Calculated properties

amorphous InGaZnO4 of low density (4.75 g/cm³), O atom (neighbours Zn at 1.92 Å (which has 4 O), In at 2.00 Å (4 O), In at 2.08 Å (5 O); 2.39 Å from the defect) at an O vacancy (charge +2; the missing O was bonded to 3 In; nearest metals In at 2.4 Å, In at 2.6 Å, In at 2.9 Å, Zn at 3.1 Å and In at 4.0 Å) / r2SCAN ΔSCF (remark: not checked against measurements; a learned potential made the glass; without the cell's charged background, about 0.2 eV higher per unit of positive charge) / O 1s binding energy relative to the average for oxygen in the defect-free film: 0.44 eV